{"compound": "YNi2Al2", "space_group": "I4/mmm, No. 139", "method": "r2SCAN meta-GGA", "volume [Å³ per atom]": 16.2}
{"compound": "Ti4MoBi", "space_group": "C2/m, No. 12", "method": "PET-MAD-S 1.6 (machine-learned potential)", "volume [Å³ per atom]": 17.7}
{"compound": "Rh4Pt5", "space_group": "I4/mmm, No. 139", "method": "DFT-LDA", "volume [Å³ per atom]": 14.1}
{"compound": "SrZnCl4", "space_group": "I4_1/a, No. 88", "method": "MS0", "volume [Å³ per atom]": 25.8}